Q: What does r2SCAN+rVV10 give for a near-interface Se vacancy with one extra F atom in the a-HfO2/1L WSe2 stack (1.6 Å into the monolayer WSe2 from interface 1) (remark: one site in one model; includes a wider rearrangement of the stack; its depth differs with its charge; not checked against measurements)?
A: The binding energy (positive if bound) relative to interstitial F 1.8 Å into the amorphous HfO2 (Fermi level at the CBM of monolayer WSe2) is 0.62 eV.